* WTe2, sheet: HSE06@PBE valence band maximum below the vacuum level 4.82 eV
* PbSe, sheet: DFT (PBE) valence band maximum below the vacuum level 4.50 eV
* Cl3Lu, two-dimensional crystal: HSE06 hybrid DFT valence band maximum below the vacuum level 9.36 eV
* GeBi2Te4, sheet, +1% uniaxial strain along a shortest lattice vector: r2SCAN meta-GGA (remark: doubtful) valence band maximum below the vacuum level 4.77 eV
* S3SbSc, two-dimensional crystal: DFT (PBE) (remark: doubtful) valence band maximum below the vacuum level 6.68 eV
* HfZrP2Br2, sheet: DFT (PBE) (remark: doubtful) valence band maximum below the vacuum level 6.62 eV
* CdI2, two-dimensional crystal, biaxial in-plane strain ε = +1%: DFT (PBE) valence band maximum below the vacuum level 6.47 eV
* GeS, two-dimensional crystal, -0.8% in-plane uniaxial strain perpendicular to the shortest lattice vector: HSE06@PBE valence band maximum below the vacuum level 4.83 eV
* Bi2SnTe4, two-dimensional crystal: revPBE valence band maximum below the vacuum level 4.95 eV
* PbCdBr4, sheet, +1% biaxial strain in its plane: WC valence band maximum below the vacuum level 6.75 eV
* Hf2S2Se4Zr, two-dimensional crystal, biaxial in-plane strain ε = +2%: DFT (PBEsol) valence band maximum below the vacuum level 5.89 eV
* MoS3SeW, two-dimensional crystal, -1.6% in-plane uniaxial strain perpendicular to the shortest lattice vector: r2SCAN meta-GGA (remark: doubtful) valence band maximum below the vacuum level 6.04 eV
* HfO3TeZr, two-dimensional crystal, +2% uniaxial strain along the shortest lattice vector, other dimensions fixed: DFT (PBEsol) (remark: doubtful) valence band maximum below the vacuum level 5.13 eV
* ZrNCl, sheet, +2.4% biaxial strain in its plane: revPBE valence band maximum below the vacuum level 6.53 eV
* CdHgBr4, sheet, on the lattice of CdHgCl4: HSE06 hybrid DFT valence band maximum below the vacuum level 7.70 eV
* GeSSe2Sn3Te, two-dimensional crystal: r2SCAN meta-GGA (remark: doubtful) valence band maximum below the vacuum level 4.78 eV
* BiCl2PSn2, two-dimensional crystal: HSE06@PBE (remark: doubtful) valence band maximum below the vacuum level 4.86 eV
* In4SSeTe2, two-dimensional crystal, +1.5% uniaxial strain along the shortest lattice vector: HSE06@PBE (remark: doubtful) valence band maximum below the vacuum level 5.68 eV
* AlSe, sheet, +0.75% uniaxial strain along a shortest lattice vector: DFT (PBEsol) valence band maximum below the vacuum level 5.14 eV
* Sc2Se2Te, two-dimensional crystal, biaxial in-plane strain ε = +3.6%: PBE+SOC valence band maximum below the vacuum level 5.62 eV
* Cl4PbSn, two-dimensional crystal, +1% uniaxial strain along the shortest lattice vector: DFT (PBEsol) valence band maximum below the vacuum level 6.64 eV
* BiSbTe3, two-dimensional crystal, biaxial in-plane strain ε = +0.75%: HSE06@PBE valence band maximum below the vacuum level 5.36 eV
* CrGe2MoTe6, two-dimensional crystal, +1% in-plane uniaxial strain perpendicular to the shortest lattice vector: DFT (PBE) valence band maximum below the vacuum level 5.04 eV
* PtSSe, two-dimensional crystal, biaxial in-plane strain ε = -0.8%: DFT (PBEsol) (remark: doubtful) valence band maximum below the vacuum level 5.63 eV